{"formula": "orthorhombic CdZnSnO₄", "sg": "No. 51", "xc": "SevenNet-l3i5 (machine-learned potential)", "G_H [GPa]": 46.59, "E_VRH [GPa]": 125.2}
{"formula": "trigonal Cd₄S₂SeTe", "sg": "No. 156", "xc": "Stillinger-Weber (force field)", "G_H [GPa]": 30.44, "E_VRH [GPa]": 76.65, "elastic stiffness constant C11 [GPa]": 92.94, "elastic stiffness constant C12 [GPa]": 33.25, "elastic stiffness constant C13 [GPa]": 30.70, "elastic stiffness constant C33 [GPa]": 102.7}